{"formula": "Rh2In2Sn", "sg": "P4/mbm", "case": "Si_Sn, 1 out of 6", "xc": "HSE12s", "mean density of states in a window of roughly ±0.4 eV centred on EF [states/eV per atom]": 0.336}
{"formula": "Zr2Ge", "sg": "P31m", "case": "neutral V_Zr (11-fold site), simulation box of 27 atoms", "xc": "AM05", "mean density of states in a window of roughly ±0.4 eV centred on EF [states/eV per atom]": 0.824}